Calculated properties

CH7F5N6O2S in P-1, at 2 GPa; mBEEF (remark: doubtful); harmonic mean of the directional hole effective masses 7.590 m₀